Calculated properties

With PBE0, we obtain for a Mo_In-Al_In pair in bixbyite In2O3 (space group Ia-3, cubic) a charge-state transition level (+2/+3) referenced to the VBM of 2.05 eV and a charge-state transition level (+1/+2) referenced to the VBM of 2.80 eV. Calculations on the NaS2(001) surface (space group I-42d, tetragonal) (outermost layer 2 S, subsurface Na, 2 S and 2 Na, from the bulk band edges) with HSE06 yield an electron affinity of 3.02 eV. Calculations on the C4H5LiO2(20-1) surface (space group C2/c, monoclinic) (outermost layer H (out of H3CO), subsurface HC, H, C, H2CO (out of H3CO) and LiC, from the bulk band edges) with r2SCAN+rVV10 yield an ionization potential of 6.36 eV. Calculations on the P_Se defect in ullmannite-type BiIrSe with r2SCAN with HSE06 band edges yield a charge-state transition level (-1/0) referenced to the VBM of 0.01 eV and a charge-state transition level (-1/0) under the CBM of 1.17 eV. With r2SCAN with HSE06 band edges, we obtain for the Sn_In defect in chalcopyrite CuInS2 (space group I-42d, tetragonal) an unpaired electron count at charge +1 of 0.00 and an unpaired electron count at charge 0 of 1. Calculations on the (112) surface of AgPtF6 (space group P-1) (ending in F over F and 4 F, from the bulk band edges) with HSE06 yield an electron affinity of 7.22 eV. Calculations on the (111) surface of Heusler Ru2MnSi (space group Fm-3m) (ending in half a plane of Si over Ru) with r2SCAN yield an outward relaxation of surface Si atoms relative to the slab center of -0.28 angstrom. Calculations on the (110) surface of ZnAl2Te4 (space group I-4) (ending in half a plane of AlTe2 over Te, from the bulk band edges) with HSE06 yield an ionization potential of 6.25 eV. With HSE06, we obtain for C on O's site next to Zr on Hf's site in monoclinic HfO2 (space group P21/c) a metastable charge-state transition level (0/+1) referenced to the VBM of 3.10 eV, a metastable charge-state transition level (0/+1) under the CBM of 2.58 eV, a metastable charge-state transition level (-1/0) referenced to the VBM of 2.88 eV, a metastable charge-state transition level (-1/0) under the CBM of 2.81 eV, a metastable charge-state transition level (-2/-1) referenced to the VBM of 2.92 eV and a metastable charge-state transition level (-2/-1) under the CBM of 2.77 eV. Calculations on migration of the copper interstitial in rhombohedral AlLaO3 (+1 charge state) with r2SCAN (remark: this method missed its lab check) yield a ΔEm for three-dimensional migration of 1.08 eV. Calculations on interstitial H in HgZn2Te3 (space group Cc) with HSE06 yield a charge-state transition level (-1/+1) referenced to the VBM of 1.16 eV and a charge-state transition level (-1/+1) under the CBM of 0.27 eV. Calculations on the La_Sr defect in S3Sr2Zn (space group Pnma, orthorhombic) (Wyckoff position 4c at (0.08, 0.25, 0.21), growth conditions giving the defect its lowest formation energy) with r2SCAN with HSE06 band edges (remark: further charges may be stable) yield a defect formation energy E^f for a mid-gap Fermi level of -0.48 eV.